First-principles data

Q: What does r2SCAN+rVV10 give for rhombohedral Na3VO4·3H2O (#146)?
A: The density is 2.54 g/cm³, the energy above competing phases is -31 meV/atom and the cohesive energy is 4.19 eV/atom.

Q: What does r2SCAN+U give for hexagonal Mo2MnO7 (#176)?
A: The density is 3.04 g/cm³ and the energy above competing phases is 29 meV/atom.

Q: What does DFT (r2SCAN) give for TeO2 (Pnma)?
A: The formation energy is -0.93 eV per atom.
When TeO2 (P41212) is measured, the formation enthalpy is -77.69 kcal/mol (298 K).

Task: estimate the DFT (PBE) result for hexagonal lithium hydrogen selenide (#169).
Answer: net magnetic moment 0.00 μB per atom

Task: estimate the r2SCAN+D4 result for H2IBrO2 (P-1).
Answer: volume 18.9 Å³ per atom

Task: estimate the PBE linear response result for trigonal Ga3NiMn (#156) (transition: Curie).
Answer: Curie-Weiss temperature by linear response 653 K

Task: estimate the r2SCAN+U result for trigonal NiBaTeO6 (#149).
Answer: net magnetic moment 0.00 μB per atom

Q: What does r2SCAN+rVV10 give for Cs2Ca2BrCl5 (P4/m)?
A: The formation energy is -2.61 eV per atom.

Task: estimate the r2SCAN+U result for monoclinic MnCuCsF6 (#15).
Answer: net magnetic moment 0.00 μB per atom

Task: estimate the DFT (r2SCAN) result for LiZnVO4 (Pc).
Answer: net magnetic moment 0.00 μB per atom

Q: What does DFT (r2SCAN) give for rhombohedral MnTa (#166)?
A: The density is 12.93 g/cm³, the energy above competing phases is 63 meV/atom, the cohesive energy is 5.66 eV/atom and the states at Fermi level is 0.83 per eV per atom.

Task: estimate the r2SCAN+U result for hexagonal Cr3Mg2O8 (#186).
Answer: net magnetic moment 0.46 μB per atom

Task: estimate the DFT (r2SCAN) result for cubic Zn2PtLi (#225).
Answer: volume 13.7 Å³ per atom

Q: What does hybrid DFT (HSE06) give for Cs2CuNbSe4 (Fddd)?
A: The computed least direct gap is 2.54 eV.

Task: estimate the DFT (r2SCAN) result for MnReN2 (P63/mmc).
Answer: largest atomic moment 3.12 μB, magnetisation 0.00 T and size of the spin polarisation at Fermi level 0.0 %

Task: estimate the r2SCAN+rVV10 result for monoclinic K35F39 (#10).
Answer: volume 19.4 Å³ per atom

Task: estimate the hybrid DFT (HSE06) result for monoclinic yttrium(III) telluride (#12).
Answer: computed band gap 1.32 eV

Q: What does r2SCAN+U linear response give for tetragonal iron(III) tantalate (#109) (transition: Néel)?
A: The Curie-Weiss temperature by linear response is -436 K.
Experiment gives FeTaO4 (P42/mnm) a Curie-Weiss temperature of -456 K.

Task: estimate the DFT (r2SCAN) result for rhombohedral IrMn3H (#166).
Answer: density 10.32 g/cm³, energy above competing phases 40 meV/atom, cohesive energy 4.08 eV/atom and states at Fermi level 0.48 per eV per atom

Task: estimate the DFT (r2SCAN) result for Yb2Al3Sn3 (Pmmm).
Answer: volume 21.9 Å³ per atom

Q: What does PBEsol+U+V give for trigonal Fe4MnBaO8 (#162) (element: Fe)?
A: The mean U by linear response is 6.20 eV, the mean V to the ligands by linear response is 1.38 eV and the d share of the valence-band top by PBEsol+U+V is 30 %.

Q: What does DFT (PBE) give for Th3P4-type U3As4?
A: The formation energy is -0.77 eV per atom.
In experiments on it, the formation enthalpy is -720 kJ/mol (298.15 K).

Q: What does hybrid DFT (HSE06) give for cubic iron vanadate (#216)?
A: The computed least direct gap is 3.86 eV and the density is 2.08 g/cm³.
Measurements on FeVO4 (phase I, P-1) find a band gap of 2.1 eV. Measurements on FeVO4 (phase not stated) find a density of 3.65 g/cm³ (crystalline phase).

Task: estimate the r2SCAN+rVV10 result for tetragonal TaRbO2F2 (#123).
Answer: shear modulus 36 GPa and Young's modulus 97 GPa